compound; case; theory; remark; initial-state oxygen 1s core-electron binding energy minus its mean value in the film without defects [eV]; defect-induced initial-state shift in the O 1s binding energy of the same atom [eV]
a-InGaZnO₄ (low density, 5.53 g/cc); "O atom (bonded to 3 In; 2.79 Å from the defect) at interstitial H (charge -1; as H on metal; nearest metals Zn at 1.6 Å, Ga at 2.0 Å, Zn at 3.0 Å, Zn at 3.1 Å and In at 3.2 Å)"; r²SCAN; "not checked against measurements; a learned potential made the glass; usually not the lowest form at this charge; without the cell's charged background, about 0.2 eV higher per unit of positive charge; with the core hole its sign may differ"; -0.43; -0.01